Calculated properties

the reaction CH3C(C)CHC(CH3)CHO* → CH3C(C)CHC(CH3)CO* + H* on Ru(0001) | optB88-vdW//rev-vdW-DF2 (remark: not checked against measurements) | reaction energy E_rxn, non-interacting separate adsorbates: -0.59 eV
amorphous phase of Hf₂Si₂O₅N₂, reaction Si-N + HF → Si-F + H-N of one molecule with one Si-N bond, mean value for 2 representative bonds | rev-vdW-DF2 on r2SCAN+rVV10 geometries (remark: the same calculation in r2SCAN+rVV10 missed its lab check on reaction energies; a learned potential made the glass; the search is unsure in glasses with a metal; many such bonds gave no path; at some sites the attacked bond doesn't fully break) | reaction energy ΔE referenced to the isolated molecule and the bare glass, negative if favorable: -0.28 eV
H-transfer step from adsorbed CH₃C(CH₂)CH₂ to the W(110) surface, CH₃C(CH₂)CH₂* → CH₃C(CH)CH₂* + H* | rev-vdW-DF2 (remark: not checked against measurements) | reaction energy E_rxn, non-interacting separate adsorbates: -0.49 eV
MoOCl₄ + H → MoOCl₃ + HCl reaction with all species adsorbed on Mo(321) | r2SCAN+rVV10//rev-vdW-DF2 (remark: this method puts whole depositions too far uphill) | reaction energy E_rxn, non-interacting separate adsorbates: 1.22 eV
a-Si₃N₄ with 4.3 NH₂/nm² and 4.3 NH/nm², reaction [C4H10N]H* + Hf(NMe2)4 → [C4H10N]Hf(NMe2)3* + HNMe2 (Hf(NMe2)4 = tetrakis(dimethylamido)hafnium) at a full inhibitor layer of butylamine (bound by BuNH2 → C4H11N*; 1.7 per nm²), slab cell with a surface area of 1.16 nm² | HSE06-D3(BJ)//r2SCAN+rVV10 (remark: not checked against measurements; its edge-sharing tetrahedra may be unusually reactive; one patch of a glass that a learned potential made; other bonds change too; the slab has a lower form) | reaction energy to the adsorbed products, relative to the separated reactants: -1.39 eV | overall reaction energy, separated reactants to separated products: -1.07 eV
methylated amorphous SiO₂ with 2.8 × 10¹⁴ Si-CH₃/cm² and 1.4 × 10¹⁴ OH/cm² (SiOCH model), reaction benzaldehyde → C7H6O(CH3)* (in which the surface's Si-C bond parts, with what it took from the surface in brackets), slab cell with a surface area of 1.45 nm² | r2SCAN+rVV10 (remark: not checked against measurements; one patch of a glass that a learned potential made; the slab may have a lower form) | reaction energy to the adsorbed products, relative to the separated reactants: -1.71 eV
H elimination from cyclo[CH(SiH₂)CHCHCHCH]* to give cyclo[CH(SiH)CHCHCHCH]* + H* on the Si-terminated (011) face of RhSi in the MnP structure (b < a < c) | optB88-vdW//rev-vdW-DF2 (remark: not checked against measurements) | reaction energy E_rxn, non-interacting separate adsorbates: 0.11 eV
the reaction NH* → H* + N* on Rh(211) | rev-vdW-DF2 (remark: not checked against measurements) | reaction energy E_rxn, non-interacting separate adsorbates: -0.13 eV
reaction cyclo[CH2CH2CH2CHCH]* → cyclo[CH2CH2CHCHCH]* + H* on Si-terminated hexagonal MoSi2(10-11) | rev-vdW-DF2 (remark: not checked against measurements) | reaction energy E_rxn, non-interacting separate adsorbates: 0.48 eV
reaction Co(Cp)* → Co* + (Cp)* on Si-terminated CoSi2(111) precovered with 16.1 Si per nm², lateral cell area: 1.12 nm² | rev-vdW-DF2 (remark: this method puts whole depositions too far uphill) | reaction energy E_rxn, non-interacting separate adsorbates: 1.09 eV
reaction Al(EtCp)(CH3)* → Al(EtCp)* + CH3* on Al/Co-terminated CoAl(110) | RPBE//rev-vdW-DF2 (remark: this method puts whole depositions too far uphill) | reaction energy E_rxn, non-interacting separate adsorbates: -0.49 eV
bare WC(0001), ending in W, reaction MoOCl4 → MoOCl3* + Cl*, 0.88 nm² cell | rev-vdW-DF2//r2SCAN+rVV10 (remark: not checked against measurements) | reaction energy to the adsorbed products, relative to the separated reactants: -5.96 eV
amorphous HfO2 with 6.7 OH per nm², reaction [C4H10O3P]H* + Hf(NEtMe)4 → [C4H10O3P]Hf(NEtMe)3* + HNEtMe (Hf(NEtMe)4 = tetrakis(ethylmethylamido)hafnium) at a full inhibitor layer of butylphosphonic acid (bound by BuPO3H2 + OH* → PC4H10O3* + H2O; 3.3 per nm²), 1.19 nm² cell | r2SCAN+rVV10 (remark: not checked against measurements; one patch of a glass that a learned potential made) | reaction energy to the adsorbed products, relative to the separated reactants: -1.43 eV | overall reaction energy, separated reactants to separated products: -0.88 eV
reaction Ru(CH3NC(CH3)NCH2)(Me-amd)(CO)2* → Ru(Me-amd)(CO)2* + CH3NC(CH3)NCH2* on Al-terminated RuAl(100), Me-amd: N,N'-dimethylacetamidinate | rev-vdW-DF2 (remark: this method puts whole depositions too far uphill) | reaction energy E_rxn, non-interacting separate adsorbates: -1.32 eV
H-transfer step from adsorbed HCOOH to the Ni(111) surface, HCOOH* → HCOO* + H* | RPBE//rev-vdW-DF2 (remark: not checked against measurements) | reaction energy E_rxn, non-interacting separate adsorbates: -0.52 eV
surface reaction NH₃(ads) + Cl(ads) → NH₂(ads) + HCl(ads) on Ni/Si-terminated NiSi(111) | r2SCAN+rVV10//rev-vdW-DF2 (remark: not checked against measurements) | reaction energy E_rxn, non-interacting separate adsorbates: 1.60 eV
Si(100)-(2×1), with one F on each dimer atom, etch step (*Si)2(*SiF)SiF + H(g) → (*Si)2SiHF + *SiF• (H• breaking the Si-Si dimer bond), 1.18 nm² cell | HSE06-D3(BJ)//r2SCAN+rVV10 (remark: not checked against measurements) | energy change from the separated reactants to the product: -1.37 eV
CH₃CHCH* dissociation to CH₂CHCH* + H* on Ni-terminated δ-Ni₂Si(100) (cell axes ordered b < a < c) | RPBE//rev-vdW-DF2 (remark: not checked against measurements) | reaction energy E_rxn, non-interacting separate adsorbates: 0.56 eV
amorphous SiO2 with one OH group to six Si (modelled as Si36O75H6), reaction Si-OH + HF → Si-F + H2O of one molecule with one Si-OH bond, at one 1.6 Å bond picked for a low product, with the attacked Si bonded to 4 O, and the leaving O to 1 H and 1 Si at an angle of 118° to the bond | PBE0-D3(BJ) on r2SCAN+rVV10 geometries (remark: the same calculation in r2SCAN+rVV10 missed its lab check on reaction energies; the glass is a bond-switching model) | reaction energy ΔE (from the isolated molecule and bare glass, byproduct released as gas, negative if favorable): -0.33 eV
AlI₃* + ScBr₃* → AlBrI₃* + ScBr₂* on Al₃Sc(111) (Al/Sc termination) | optB88-vdW//rev-vdW-DF2 (remark: this method puts whole depositions too far uphill) | reaction energy E_rxn, non-interacting separate adsorbates: 1.51 eV
bare Cu(111), reaction HfCp(NMe2)3 → C11H22HfN3* + H* (by C-H scission; HfCp(NMe2)3 = (cyclopentadienyl)tris(dimethylamido)hafnium) at a full inhibitor layer of pyridine (bound by pyridine → C5H4N* + ½ H2; 4.7 per nm²), less one molecule per cell,, 1.48 nm² cell | r2SCAN+rVV10 (remark: not checked against measurements; a product has no bond to the surface, and might desorb) | reaction energy to the adsorbed products, relative to the separated reactants: 0.28 eV
H-transfer step from adsorbed Ir(C₂H₅)Cl₂ to the Ir(111) surface, Ir(C₂H₅)Cl₂* → Ir(C₂H₄)Cl₂* + H* | r2SCAN+rVV10//rev-vdW-DF2 (remark: this method puts whole depositions too far uphill) | reaction energy E_rxn, non-interacting separate adsorbates: -0.39 eV
hydrogenated amorphous SiC with 42 atomic percent hydrogen (simulated as Si₄₀C₄₄H₆₀), reaction Si-H + H2 → Si-H + H2 of one molecule with one Si-H bond, for one reaction site picked to give a low-energy transition state, where H bonded to 1 Si is displaced from Si bonded to 1 H and 3 C, breaking a 1.47 Å bond | rev-vdW-DF2 on r2SCAN+rVV10 geometries (remark: the same calculation in r2SCAN+rVV10 missed its lab check on reaction energies; the glass is a bond-switching model; an exchange, so it measures only a rearrangement of the glass) | reaction energy ΔE (from the isolated molecule and bare glass, byproduct released as gas, negative if favorable): 0.00 eV
conversion of the ring species cyclo[CH(SiI₃)CHCHCHCH]* to cyclo[CH(SiI₂)CHCHCHCH]* with release of I* onto Co/Si-terminated CoSi(100) | RPBE//rev-vdW-DF2 (remark: not checked against measurements; a bond is so stretched that an adsorbate may be little more than its pieces) | reaction energy E_rxn, non-interacting separate adsorbates: -1.66 eV
decomposition of adsorbed MoO(NH)Cl₄ to adsorbed MoOCl₄ and NH over the Mo/N-terminated (001) surface of β-Mo₂N | r2SCAN+rVV10//rev-vdW-DF2 (remark: this method puts whole depositions too far uphill) | reaction energy E_rxn, non-interacting separate adsorbates: -2.16 eV
hydroxylated m-ZrO₂(1̄11) (4.5 bridging OH nm⁻²), reaction O-H* + O-HfCl3* → (O)2HfCl2* + HCl (later ligand exchange; following O-H* + HfCl4 → O-HfCl3* + HCl; the grafted Hf is bonded to two O and one OH of the surface), lateral cell area of 1.33 nm² | ωB97M-V//r2SCAN+rVV10 (remark: not checked against measurements) | overall reaction energy, products separated: 2.27 eV | reaction energy to separated products at the most favourable site found: 2.06 eV | surface reaction energy excluding product desorption: 1.71 eV | desorption energy E_des (gaseous product): 0.56 eV
splitting of chemisorbed SiClCH₃ into adsorbed SiCH₃ and a chlorine adatom on Si-terminated TaSi₂(101̄2) | r2SCAN+rVV10//rev-vdW-DF2 (remark: not checked against measurements) | reaction energy E_rxn, non-interacting separate adsorbates: -0.76 eV
the reaction TiCpCl3* → TiCpCl2* + Cl* on Si-terminated C54-TiSi2(111) | RPBE//rev-vdW-DF2 (remark: this method puts whole depositions too far uphill) | reaction energy E_rxn, non-interacting separate adsorbates: 0.21 eV
H-transfer step from adsorbed CH₃C(NH)NH₂ to the Co(0001) surface, CH₃C(NH)NH₂* → CH₃C(N)NH₂* + H* | r2SCAN+rVV10//rev-vdW-DF2 (remark: not checked against measurements) | reaction energy E_rxn, non-interacting separate adsorbates: -0.70 eV
splitting of chemisorbed CHCHNH₂ into adsorbed CHCHNH and a hydrogen adatom on Si-terminated NiSi₂(111) | optB88-vdW//rev-vdW-DF2 (remark: not checked against measurements) | reaction energy E_rxn, non-interacting separate adsorbates: -0.47 eV
elementary step CH₃O* → CH₃* + O* at the Al/Rh-terminated (110) surface of RhAl | optB88-vdW//rev-vdW-DF2 (remark: not checked against measurements) | reaction energy E_rxn, non-interacting separate adsorbates: -0.28 eV
Ge(100)(2×1)-Cl, one Cl atop each dimer atom, etch step (*Ge)GeCl3 → *GeCl + GeCl2(g) (GeCl2 leaving; once the site has reacted with 2 Cl2), A = 1.28 nm² per surface cell | RPBE//r2SCAN+rVV10 (remark: not checked against measurements; includes the strain of a crowded layer) | reaction energy excluding product desorption: -0.71 eV